Task: estimate the r²SCAN result for interstitial N in the core of the full 60° dislocation of Si (silicon) (Fd-3m, No. 227) (Burgers vector 1/2⟨110⟩, line along ⟨110⟩, glide plane (111), core structure: glide set, with a 5/7 ring and its core atoms paired along the line, one defect per 15.4 Å of line) (remark: this method missed its lab check; the clean dislocation would itself be charged).
Answer: binding energy to the dislocation in charge state 0 (positive = attractive) 1.94 eV